Computed values

compound & space group & method & remark & formation energy [eV per atom] \\
\hline
C₆GeSi₅ & P3m1 & PET-OMat-S (machine-learned potential) & - & -0.1 \\
N₃Ta₂Ti & P-6 & DFT-PBEsol & - & -1.4 \\
Pb₂S₃SeSn₂ & Pm & DFT-PBEsol & - & -0.5 \\
O₆PbSnSr₂ & Fm-3m & r2SCAN+rVV10 & doubtful: it includes the strain energy of another functional's geometry & -2.2 \\
Hf₃O₈W & P1 & DFT-PBE & - & -2.9 \\
Br₃Li₂ & R-3c & DFT (r2SCAN) & doubtful: it includes the strain energy of another functional's geometry & -1.3 \\
C₄Si₂Ta₃Ti₃ & P3m1 & PET-OMat-S (machine-learned potential) & - & -0.8 \\
Al₂LaLuO₆ & I-42m & MACE-MPA-0 (machine-learned potential) & - & -3.4 \\